{"compound": "hafnium tritelluride", "space_group": "Cmcm, orthorhombic", "method": "r2SCAN+rVV10", "calculated density [g/cm^3]": 8.29, "E_hull (compound itself excluded from the hull) [meV per atom]": 239, "cohesive energy [eV atom⁻¹]": 4.05, "total density of states (TDOS) at E_F [per eV per atom]": 0.26}
{"compound": "Zn4Pd4La3", "space_group": "Immm, orthorhombic", "method": "r2SCAN+rVV10", "calculated density [g/cm^3]": 8.27, "E_hull (compound itself excluded from the hull) [meV per atom]": -7, "cohesive energy [eV atom⁻¹]": 4.09, "total density of states (TDOS) at E_F [per eV per atom]": 0.49}
{"compound": "CaMnB2O5", "space_group": "P21/c", "method": "r2SCAN+U", "calculated density [g/cm^3]": 3.34, "E_hull (compound itself excluded from the hull) [meV per atom]": -1}
{"compound": "Hf3MgN4", "space_group": "I4/mmm, tetragonal", "method": "r²SCAN", "calculated density [g/cm^3]": 11.34, "E_hull (compound itself excluded from the hull) [meV per atom]": 15, "cohesive energy [eV atom⁻¹]": 6.81, "total density of states (TDOS) at E_F [per eV per atom]": 0.20}